Computed values

compound; symmetry; case; theory; remark; substitution energy E_sub [eV]
rubidium triiodide (RbI3); Pnma; Ca_{Rb} center, 1 in 8; PBEsol; -; -0.59
Sr2Bi2O5 (strontium bismuth oxide); P21/c; Zn_{Bi} center, 1 in 8; PBEsol; -; 1.41
CHf3N5Zr3; Pmm2; As_{N} center (site 3 of 5), 1 in 10; PBEsol; -; 4.63
Sr-Al compound Sr5Al6; P-6m2; Ba_{Sr} center (14-fold site), 1 in 20; HSE06; doubtful: it includes the strain energy of another functional's geometry; 0.03